Simulation summary

[LAK with a full core hole on r²SCAN geometries] amorphous gallium zinc oxide with an atomic Ga:Zn ratio of 1:5, O atom (of those within 4 Å) whose 1s level changes most at an O vacancy (charge +2) (remark: such values missed their lab check; a learned potential made the glass; some sites include a lasting rearrangement of the glass): per-atom defect-induced shift of the O K-edge centroid, averaged over the 3 O sites coordinated by 3 Zn = 0.00 eV, per-atom defect-induced shift of the O K-edge centroid, averaged over the 7 O sites coordinated by 4 Zn = -0.01 eV
[LAK with a full core hole on r²SCAN geometries] amorphous InGaZnO4 of low density (5.24 g/cm³), O atom (of those within 4 Å) whose 1s level changes most at an O vacancy (charge 0) (remark: such values missed their lab check; a learned potential made the glass; some sites aren't minima in HSE06; some sites include a lasting rearrangement of the glass): O K-edge XAS center-of-mass shift vs. the same atom with no defect (avg. of the 5 sites with 1 O–In and 2 O–Ga bonds) = 0.20 eV, O K-edge XAS centroid shift versus the same atom in the defect-free cell, averaged over 8 sites with 1 In, 1 Ga and 1 Zn neighbours = 0.02 eV